Ag3GeF7 (Cm) | r2SCAN (remark: signs depend on the cell's orientation) | piezoelectric coefficient e11: -0.45 C m⁻² | piezoelectric coefficient e12: 0.08 C m⁻² | piezoelectric coefficient e13: 0.28 C m⁻² | piezoelectric coefficient e15: -0.14 C m⁻² | piezoelectric coefficient e24: 0.83 C m⁻² | piezoelectric coefficient e26: -0.36 C m⁻²